At the DFT-PBEsol level, TlAuCdS₂ [P2/c] (remark: doubtful) shows an Au-site bond length averaged over the 2 nearest neighbours of 2.306 Å.